HSE06 gives O2Ti-II(001) (12.2 Å film) an electron affinity of 3.93 eV. When O2Ti (rutile, P42/mnm) is measured, the electron affinity is 3.9 eV (approximate).
PBE0@PBE predicts that AsGa3P2(010) (Cm) (11.7 Å film) has an electron affinity of 3.56 eV.
PBEsol+D3(BJ) gives β-N4Si3(0001) (7.3 Å film) an electron affinity of 3.88 eV. Measurements on N4Si3 (amorphous) find an electron affinity of 2.1 eV.
AM05 predicts that O5Ta2(010) (Cmmm) (19.7 Å film) has an electron affinity of 4.50 eV. In the lab, O5Ta2 (phase not stated) shows an electron affinity of 3.3 eV.